Pd6InSb [P-6m2], Ga substituting for In, 1 in 6 / HSE06 / substitution energy 0.12 eV
Zr3AlN [Cmcm], Ta on the Zr site (14-fold site), 1 out of 18 / r²SCAN / substitution energy 0.83 eV
Ta2WMoSe8 [P3m1], V substituting for Ta (site 2 of 2), 1 in 6 / MACE-MPA-0 (machine-learned potential) (remark: doubtful: it includes the strain energy of another functional's geometry) / substitution energy 0.33 eV
Ru2Al3 [I4/mmm], Au substituting for Ru, 1 in 18 / HSE06 (remark: doubtful: it includes the strain energy of another functional's geometry) / substitution energy 0.88 eV
BaCu2InS4 [I-42m], Al substituting for In, 1 in 4 / BEEF-vdW (remark: doubtful: it includes the strain energy of another functional's geometry) / substitution energy -1.45 eV
In2GaBP4 [Pm], Ge substituting for P (site 4 of 4), 1 in 16 / PET-OMat-S+D3(BJ) (machine-learned potential) / substitution energy 0.20 eV
Sr2HfSnO6 [P21/c], Nb on the Hf site, 1 out of 4 / r2SCAN-L (remark: doubtful: it includes the strain energy of another functional's geometry) / substitution energy 3.52 eV
Al6As5Sb [Pmm2], Ge on the Al site (site 1 of 4), 1 out of 12 / r2SCAN+rVV10 / substitution energy 1.82 eV
Mg2Cd3Se2Te3 [Cm], Sb substituting for Te (site 2 of 3), 1 in 9 / LDA (remark: doubtful: it includes the strain energy of another functional's geometry) / substitution energy 1.66 eV
WAlO4 [C2/m], Na substituting for Al, 1 in 6 / r²SCAN (remark: doubtful) / substitution energy 3.64 eV
BaPd2InAl [Cmme], Y substituting for Ba, 1 in 6 / GGA-PBEsol / substitution energy -0.34 eV
SrNi2Zn3 [P6/mmm], Ag substituting for Ni, 1 in 12 / r²SCAN / substitution energy 0.25 eV
Sr3Ga2P4 [C2/c], In on the Ga site, 1 out of 8 / HSE06 (remark: doubtful: it includes the strain energy of another functional's geometry) / substitution energy 0.38 eV
Ga3Al4N7 [C2/m], Pb on the Al site (site 2 of 2), 1 out of 16 / HSE06 (remark: doubtful: it includes the strain energy of another functional's geometry) / substitution energy 8.92 eV
BaPd2Cu3 [P6/mmm], Au on the Pd site, 1 out of 12 / optB88-vdW (remark: doubtful: it includes the strain energy of another functional's geometry) / substitution energy -0.13 eV
ZrSnPtS6 [P3m1], In on the Zr site, 1 out of 4 / r2SCAN+D3(BJ) / substitution energy 4.71 eV
Cu2HgSnTe4 [I-42m], Rh substituting for Sn, 1 in 4 / MACE-MPA-0 (machine-learned potential) / substitution energy 0.77 eV
Ta3WCu4Al4 [Cm], Hf substituting for Ta (next to 7 Al, 5 Cu, 1 Ta and 3 W), 1 in 9 / rev-vdW-DF2 (remark: doubtful: it includes the strain energy of another functional's geometry) / substitution energy -0.41 eV
CsKZnSn [Amm2], Rb on the K site, 1 out of 8 / r²SCAN / substitution energy -0.05 eV
Zn2SSe [Cm], Cl on the S site (site 1 of 3), 1 out of 9 / vdW-DF2 (remark: doubtful: it includes the strain energy of another functional's geometry) / substitution energy 0.71 eV
Ti4NbC3N2 [R-3m], vanadium on the Ti site (site 1 of 2), 1 out of 16 / PET-OMat-S (machine-learned potential) / substitution energy 1.25 eV
Cu3SbS4 [Pmn21], Hg on the Cu site (site 1 of 2), 1 out of 12 / r²SCAN / substitution energy 0.62 eV
Ti3Mo3PtAl [R3], Cd on the Al site, 1 out of 4 / GGA-PBEsol / substitution energy 1.45 eV
SnGe3Se3Te [R3m], Cu substituting for Sn, 1 in 4 / r2SCAN+SOC (remark: doubtful: it includes the strain energy of another functional's geometry) / substitution energy 0.36 eV
Pt2Ge [I4/mmm], Sb on the Ge site, 1 out of 8 / GGA-PBEsol / substitution energy 0.71 eV
LiIrGa2 [Fm-3m], Sn substituting for Ga, 1 in 16 / vdW-DF-C09 (remark: doubtful: it includes the strain energy of another functional's geometry) / substitution energy 0.66 eV
Pa3P4 [I-43d], As on the P site, 1 out of 16 / HSE06 / substitution energy 0.43 eV
SbTe [P-3m1], Sn on the Sb site (site 1 of 3), 1 out of 24 / HSE06+D3(BJ) (remark: doubtful: it includes the strain energy of another functional's geometry) / substitution energy -0.58 eV
H8CdCuO4Cl4 [P-1], S on the Cl site (2-fold site), 1 out of 12 / SevenNet-0 (machine-learned potential) / substitution energy 1.78 eV
Sn5Ge2Si5 [Pm], Ga substituting for Sn (next to 1 Ge and 3 Sn), 1 in 10 / r²SCAN / substitution energy -0.38 eV
Ba2CdPoO6 [Fm-3m], I on the Po site, 1 out of 4 / HSE06 (remark: doubtful: it includes the strain energy of another functional's geometry) / substitution energy 0.47 eV
Sr3Zn2Sn4 [C2/m], Sb on the Sn site (3-fold site), 1 out of 12 / BEEF-vdW (remark: doubtful: it includes the strain energy of another functional's geometry) / substitution energy -0.18 eV